Calculated properties

ordered Ba₂ZnAs₁.₅P₀.₅ (Cm, No. 8) | DFT-HSE06 | highest zone-centre vibration of the computed cell: 247.6 cm⁻¹ | energy of mixing from Ba2ZnAs2 and Ba2ZnP2 in the Ibam structure: 1.767 meV/atom
Rh₂CuSn (I4/mmm, No. 139) | PET-OMat-S (machine-learned potential) | highest zone-centre vibration of the computed cell: 219.0 cm⁻¹